## amorphous oxide of Ga and Zn in the atomic ratio 5:1, O atom (bonded to 3 Ga and 1 Zn; 3.19 Å from the defect) at interstitial H (charge +1; as a hydroxyl; nearest metals Ga at 2.4 Å, Zn at 2.4 Å, Ga at 2.6 Å, Ga at 3.1 Å and Ga at 3.2 Å)
HSE06 on r2SCAN geometries results
remark: such values missed their lab check; a learned potential made the glass
nuclear quadrupole coupling constant C_Q of ¹⁷O: 3.79 MHz

## a free-standing (100) film of 8 cation layers cut from tetragonal (P42/nmc) Hf0.5Zr0.5O2, indexed on a 3.6 × 3.6 × 5.2 Å cell, Hf and Zr in alternate planes, at +3% biaxial strain, bare
PBEsol on r2SCAN+rVV10 geometries results
remark: not checked against measurements; it may have no barrier to the lower form; only metastable
surface formation energy (mean of both faces, relative to the equally strained crystal): 1.6 J m⁻²
relative energy (unstrained monoclinic P21/c bulk taken as zero): 640.0 meV per cation
absolute vacuum-level difference between the two surfaces: 0.00 eV

## hydroxylated m-ZrO2(-111) (4.5 bridging OH nm⁻²), reaction O-H* + O-Zr(C5H5)(NMe2)2* → (O)2Zr(C5H5)(NMe2)* + HNMe2 (later ligand exchange; following O-H* + ZrCp(NMe2)3 → O-Zr(C5H5)(NMe2)2* + HNMe2; the grafted Zr is bonded to two O of the surface), periodic surface cell, 1.33 nm²
ωB97M-V//r2SCAN+rVV10 results
remark: r2SCAN+rVV10 missed its lab check on barriers; a higher saddle may lie on the way; may be largely strain
barrier height: 0.95 eV
reverse activation barrier measured from the adsorbed final state: 0.80 eV

## SrF2(111), reaction Sr(CH3)2* → Sr vacancy + Sr(CH3)2(g) at a top Sr atom (originally bonded to 7 F), 1.29 nm² cell
HSE06-D3(BJ)//r2SCAN+rVV10 results
remark: not checked against measurements
desorption energy of the etching product: 5.92 eV

## H-terminated Si(111) (one H per surface Si atom), etch step (*Si)GeH2(OH) → *SiH + GeH(OH)(g) (GeH(OH) leaving), supercell cross-section 1.15 nm²
RPBE//r2SCAN+rVV10 results
remark: not checked against measurements
reaction energy (to the adsorbed products, before desorption): 0.97 eV

## otherwise H-passivated Ge(110) surface, reaction SiHCl3(g) → SiCl3* + H* (dissociative adsorption) at two bonded surface atoms (bare Ge and bare Ge), periodic surface cell, 1.36 nm²
r2SCAN+rVV10 results
remark: not checked against measurements
reactant adsorption energy (negative if bound): -0.39 eV
reaction energy relative to the separated reactants: -1.59 eV

## amorphous In-Ga-Zn oxide (In:Ga:Zn = 2:1:2), Zn atom (bonded to 6 O; to 5 O without the defect; 3.66 Å from the defect) at an O vacancy (charge 0; the missing O was bonded to 1 In and 2 Ga; nearest metals Ga at 1.2 Å, In at 1.9 Å, Ga at 2.1 Å, Ga at 3.3 Å and Zn at 3.4 Å)
r²SCAN results
remark: not checked against measurements; a learned potential made the glass; it may ionize in a larger cell; with the core hole its sign may differ
Zn 1s binding energy shift without final-state effects, relative to the Zn average in the defect-free film: -0.29 eV
defect-induced initial-state shift in the Zn 1s binding energy of the same atom: -0.40 eV

## pristine W(110), octylphosphonic acid adsorbed, simulation cell cross-section 1.48 nm²
transition-state theory on r2SCAN+rVV10 results
remark: crowded by its periodic images
Arrhenius activation energy of molecular desorption at 250 °C: 2.49 eV
lg(A/s⁻¹) for desorption of the undissociated molecule, T = 250 °C: 20.9
log10 of the rate constant for non-dissociative desorption in s⁻¹ at 150 °C: -8.7
log10 of the rate constant for non-dissociative desorption in s⁻¹ at 250 °C: -3.0
log10 of the rate constant for non-dissociative desorption in s⁻¹ at 350 °C: 0.8
log10 of the rate constant for non-dissociative desorption in s⁻¹ at 450 °C: 3.6

## IGZO (P2/m), sulfur dopant on an oxygen site, cation-ordered structure, O site coordinated by 1 Ga + 3 In, average distance 2.15 Å, total magnetic moment 0 μB for q = +6 and 1 μB for q = +5, metastable configuration for q = +6
HSE06 results
remark: it has rearranged away from the named sites; the same atoms are lower as another defect; one charge is never the lowest (negative U); an unsure charge correction
total mass-weighted distortion ΔQ (+6/+5): 5.50 amu^½ Å
largest single-atom relaxation between charge states +6 and +5: 0.44 Å

## removal of one hydrogen atom from an isolated BH2I molecule to leave BHI
CCSD(T)//ωB97X-D3(BJ) results
remark: not checked against measurements
bond dissociation energy (BDE) at 0 K: 4.39 eV

## F⁻ + SiI⁺ ion-pair channel of gas-phase SiFI under electron impact
PBE0-D3(BJ)//ωB97X-D3(BJ) results
remark: not checked against measurements
thermochemical threshold E_th(0 K): 10.04 eV

## the gas-phase dissociative ionization e⁻ + IrMe(CO)4 → Ir(CO)4⁺ + CH3 + 2 e⁻
r2SCAN-D4//ωB97X-D3(BJ) results
remark: not checked against measurements
thermochemical threshold E_th(0 K): 9.28 eV